## NbTiBa2O6 (No. 123), uniaxial strain ε = -1% along [100]
vdW-DF-cx results
volume: 13.2 Å³ per atom

## PtVS4 (No. 10), pressure: 2 GPa
LDA (VWN) results
magnetic moment: 0.18 μB per atom

## AlBa2NbO6 (P4/mmm)
MACE-MPA-0 (machine-learned potential) results
remark: without LO-TO splitting
highest zone-center phonon: 631 cm⁻¹

## zircon VLuO4
DFT (PBEsol) results
static dielectric constant: 11.9

## Ga3InN4 (No. 115), biaxially strained by -1.2% in the (001) plane
DFT (PBEsol) results
strain normal to the (001) plane: 1.327 %

## willemite-II Si3N4
DFT (PBEsol) results
calculated smallest direct gap: 4.106 eV
lab value: Si3N4 (c (cubic), Fd-3m): band gap 4.8 eV

## hcp Mg
r2SCAN meta-GGA results
lowest optical phonon at the zone centre (negative if imaginary): 137.6 cm⁻¹

## Al2YLaO6 (No. 164)
RPBE results
calculated band gap: 3.56 eV

## CdHg4S5 (I-4m2)
DFT (PBEsol) results
formation energy: -0.31 eV per atom

## Ru2Ge3 (I4/mmm)
DFT (PBE) results
density of states within about 0.2 eV of the Fermi level: 0.667 states/eV per atom
spin polarisation near the Fermi level: 12.63 %
largest spin moment on one atom: 0.490 μB
Drude plasma energy (mean over directions): 4.357 eV
Drude plasma energy (in the basal plane): 4.688 eV
Drude plasma energy (along c): 3.606 eV

## alpha-Al2O3 (R-3c)
MACE-MPA-0 (machine-learned potential) results
formation energy: -3.17 eV per atom
lab value: formation enthalpy -1675.7 kJ/mol (α)

## HgS (No. 186), pressure: 12 GPa
HSEsol results
calculated band gap: 0.58 eV
lab value: HgS (α (trigonal)) at ambient pressure: band gap 2.0 eV

## Zr2LaKO6 (No. 121), under biaxial strain of +4.5% in the (100) plane, other dimensions fixed
MACE-MPA-0 (machine-learned potential) results
energy relative to the unstrained cell: 59.47 meV/atom
mean in-plane stress, positive in tension: 13.28 GPa

## SnSi4C5 (No. 119)
DFT (PBE) results
formation energy: 0.01 eV per atom

## Sn3InAu (No. 9)
PET-OMat-S (machine-learned potential) results
remark: without LO-TO splitting
highest zone-center phonon: 130 cm⁻¹

## SnPbSSe (No. 25), shear strain of +3.6% between the [100] and [010] directions
r2SCAN meta-GGA results
calculated band gap: 0.00 eV